Simulation summary

Task: estimate the HSE06 ΔSCF on r2SCAN+rVV10 geometries result for a surface Zr atom (bonded to 6 O, and to O of the adsorbate; 1.2 Å below the adsorbate-free surface's top heavy atom) beside reacted H2O (split into OH (on Zr) and H (on O)) on clean m-ZrO2(-111) (surface coverage 0.75 nm⁻²) (remark: its lab check passed, but had no case like this; its calibration, in a metal, may not carry over; other products may be lower; less sure for a transition metal in a compound).
Answer: core-level Zr 3d5/2 binding energy (from the vacuum level of the adsorbate-free surface, calibrated to one measured line) 186.60 eV